Computed values

AlTiN₂ [I4₁/amd], V_N–Br complex, Br adjacent to 3 Al, 3 Ti, 10 N
functional: DFT (r2SCAN)
Bader charge of Br: -0.96 e
Bader volume of Br: 17.3 Å³